DFT results

optB86b-vdW on r2SCAN geometries predicts that interstitial niobium (Nb_i) diffusion in cubic zirconium monocarbide (Fm-3m, #225) (remark: not checked against measurements) has a migration energy for three-dimensional diffusion of 1.33 eV and a highest saddle-point energy along the Nb diffusion path relative to bulk Nb of 9.85 eV.

r²SCAN gives scandium diffusion by exchange with a vacancy in cubic niobium(IV) carbide (Fm-3m, #225) (on Nb's site, paired with a vacancy of Nb) (remark: this method missed its lab check) a diffusion activation energy at constant vacancy concentration of 5.12 eV.

r²SCAN predicts that an O atom (bonded to 3 In and 1 Ga at 2.06 to 2.34 Å) in amorphous In-Ga oxide (In:Ga = 2:1) (defect-free, quenched sample 5) (remark: such values missed their lab check; a learned potential made the glass) has an oxygen-17 quadrupolar coupling C_Q of 1.63 MHz and an EFG tensor asymmetry of 0.55.

ωB97M-V/SMD//B3LYP-D4 predicts that the second transition state in the aqueous cleavage of the Si-O bond of Si(OH)3-OGe(OH)3 (a cluster model of SiGe's oxide) by H2PO4⁻ (3 further explicit waters, etchant at 1 mol/L, associative path; at this point: Si-O breaks and 2 H transfers) has a bond order (Wiberg) of the Si–O linkage to the departing fragment of 0.42, an intrinsic atomic orbital (IAO) charge on the Si center of 1.87 e and a leaving O atom charge (IAO) of -0.89 e.

r2SCAN+rVV10 gives initially bare 4H-SiC(11-20) after adsorption of 14.9 Cl per nm² (1.07 nm² cell) (remark: a rebuilt layer, which a real surface needn't reach; from a provisional projection) a mean Si–C back-bond ICOHP on the unmodified surface (bonds that stay intact, surface Si later lifted and bonded to 3 added Cl) of -9.28 eV and an ICOHP_avg of retained Si–C back bonds following the modification step (lifted surface Si coordinated by 3 introduced Cl) of -8.18 eV.

optB88-vdW//rev-vdW-DF2 predicts that the reaction Si2Cl6* → 2 SiCl3* on Si-terminated C54-TiSi2(111) precovered with 8.8 CH3 per nm² (1.36 nm² cell) (remark: the same calculation in rev-vdW-DF2 missed its lab check on clean surfaces' barriers; the surface itself rearranges; the layer rearranges into a higher form than its reference, and a lower one may exist; may include a further rebuilding of the surface; only an estimate, as no saddle converged; the clean surface's value is doubtful) has a transition-state destabilisation relative to the clean surface, both energies referenced to the gas (positive = less stable) of 3.98 eV.

r2SCAN molecular dynamics predicts that the recoil ejection of HfF4 from the surface of (001) face of monoclinic HfO2, reconstructed while bare and then modified by replacing O with 2 F at 11.4 per nm² (kick along the outward normal to the group HfF4 as a whole with ligands that it shared with its neighbours, which has 2 Hf-O, 1 Hf-F and 4 F-Hf bonds to the surface and whose Hf lies 1.22 Å below the highest atom, 1.06 nm² cell at 0 K, one trajectory after a recoil of 19.1 eV) (remark: may be off, as the trajectory didn't conserve energy well) has an increase in potential energy at t = 14.78 fs of 2.41 eV, an increase in potential energy at t = 29.65 fs of 4.48 eV, an increase in potential energy at t = 47.9 fs of 6.32 eV, an increase in potential energy at t = 64.85 fs of 8.11 eV, an increase in potential energy at t = 85.54 fs of 9.28 eV and an increase in potential energy at t = 108.88 fs of 9.94 eV.

transition-state theory on r2SCAN+rVV10 predicts that the reaction O-H* + ZrCp(NMe2)3 → O-Zr(C5H5)(NMe2)2* + HNMe2 (first ligand exchange) on Si(100)-(2×1):OH,H (1 OH + 1 H per dimer, all OH on one side of the row) (1.18 nm² cell) (remark: this method missed its lab check on barriers; a barrierless path may exist; the saddle may be that of another motion) has a log k (k in s⁻¹) for crossing the barrier from an intermediate, 100 °C of 11.7, a log k (k in s⁻¹) for crossing the barrier from an intermediate, 200 °C of 11.9, a log k (k in s⁻¹) for crossing the barrier from an intermediate, 300 °C of 12.1 and a log k (k in s⁻¹) for crossing the barrier from an intermediate, 400 °C of 12.1.